Calculated properties

- (H3O)H2PO3 [P1]: r2SCAN+rVV10 magnetic moment 0.00 μ_B/atom
- monoclinic MnAgO2 [C2/m]: r2SCAN+U enthalpy of formation -1.40 eV atom⁻¹
- AgHgSBr [Pmma]: r2SCAN+rVV10 magnetic moment 0.00 μ_B/atom
- monoclinic Mn2Cd3O5 [C2/m]: r2SCAN+U magnetic moment 0.00 μ_B/atom
- rhombohedral Bi2Au3Rb2Cs [R3m]: r2SCAN+rVV10 shear modulus 8 GPa, E-modulus 20 GPa
- tetragonal Co3ZnS4 [I-42m]: DFT-r2SCAN maximum magnetic moment on an individual atom 2.24 μ_B, magnetization 0.00 T, FM stabilisation energy against the most favourable competing order -161 meV per magnetic atom
- orthorhombic VNbB [Cmcm]: DFT-r2SCAN ρ 7.01 g/cc, E_compound − E_competing phases 111 meV/atom, atomization energy per atom 6.31 eV atom⁻¹, N(EF) 0.64 per eV per atom
- monoclinic Pt2PbI6 [C2/m]: DD-r2SCANH with spin-orbit coupling energy by which the lowest direct gap exceeds the band gap with the DD-r2SCANH functional 0.30 eV